First-principles data

[MACE-MPA-0 (machine-learned potential)] Nb₃Ru₇Ir₂ [No. 115], neutral iridium vacancy, 48-atom supercell, elemental reference states: ΔE_f = 3.19 eV
[r2SCAN meta-GGA] Zn₂SnSiAs₄ [No. 82]: unit cell dimension a = 5.739 Å, c-axis length = 11.34 Å